Calculations on a (100) slab of Mg5HfAu6 (C2/m, No. 12) (d_slab = 20.9 Å) with r2SCAN+SOC yield a work function of 4.13 eV.